Compound; Symmetry; System; Method; Remark; Formation enthalpy [eV]
Bi1 Zr8; I4/mmm, no. 139; neutral Bi_i center, 27-atom cell, Zr-rich; r2SCAN; -; 4.51
HfZrGe2O8; Pm; neutral O vacancy (site 1 of 8), 24-atom cell, from the pure elements; HSE06; doubtful: it includes the strain energy of another functional's geometry; 4.85
Al2 As6 B1 Ga3; P3m1, no. 156; neutral Va_As center (site 2 of 6), 48-atom cell, from the pure elements; LDA; doubtful: it includes the strain energy of another functional's geometry; 3.73
Bi1 O2 Zr2; I4/mmm, no. 139; neutral Va_Bi center, 25-atom cell, from the pure elements; rSCAN; doubtful: it includes the strain energy of another functional's geometry; 2.23
In1 Mn1 V6; Pm-3, no. 200; neutral vanadium-on-indium antisite defect, 32-atom cell, from the pure elements; MS1; doubtful: it includes the strain energy of another functional's geometry; -0.86
Fe1 O8 Ru1 Sr4; Cmmm, no. 65; neutral Va_O center (next to 1 Ru), 28-atom cell, from the pure elements; PBEsol; doubtful; 4.27
Ag5 Mg5 Zn2; C2/m, no. 12; neutral Va_Ag center (13-fold site), 36-atom cell, from the pure elements; PBEsol; -; 0.99
Cs5AgO2Te; P4/mmm; neutral Ag vacancy, 36-atom cell, from the pure elements; PBEsol; -; 1.82